Q: What does GGA-PBEsol give for LaRu₂In₂B (lanthanum ruthenium indium boride) [P4/mmm]?
A: The computed bandgap energy is 0.00 eV.

Task: estimate the HSE result for CuCoSnSe₄ (copper cobalt tin selenide) [Imma] ((001)-plane biaxial strain: +3%).
Answer: computed bandgap energy 0.83 eV

Q: What does HSE06+D3(BJ) give for Mo₂VReS₈ (molybdenum vanadium rhenium sulfide) [Imm2]?
A: The computed bandgap energy is 1.09 eV.

Task: estimate the HSE result for VGaO₃ (vanadium gallium oxide) [R3c] (using the AlGaO₃ cell parameters).
Answer: computed bandgap energy 2.68 eV

Task: estimate the HSE result for the Fe-Ni compound Fe₇Ni₂ [P3̄m1] ((0001)-plane biaxial strain: +1.2%).
Answer: computed bandgap energy 0.00 eV

Task: estimate the LDA result for K2VI5Br [I4mm].
Answer: computed bandgap energy 0.00 eV

Q: What does GGA-PBEsol give for TaV₂C₂ (tantalum vanadium carbide) [R3̄m] ((112̄0)-plane biaxial strain: +0.8%)?
A: The computed bandgap energy is 0.00 eV.

Task: estimate the r²SCAN result for LiTiIrSn [F-43m] (on the lattice of LiHfIrSn).
Answer: computed bandgap energy 1.18 eV

Q: What does r²SCAN give for the Fe-Pd-Ni compound Fe₂Pd₂Ni₃ [C2/m] ((001)-plane biaxial strain: +1.6%)?
A: The computed bandgap energy is 0.00 eV.

Task: estimate the r²SCAN result for CoNiSi₂ (cobalt nickel silicide) [P2₁] (using the CoPtSi₂ cell parameters).
Answer: computed bandgap energy 0.00 eV

Q: What does HSE give for the Y-Li-In compound Y₅LiIn₄ [P4/mmm] (uniaxial [100] strain of +2.4%)?
A: The computed bandgap energy is 0.00 eV.

Q: What does HSE give for the Nb-Mg compound Nb₂Mg [I4/mmm]?
A: The computed bandgap energy is 0.00 eV.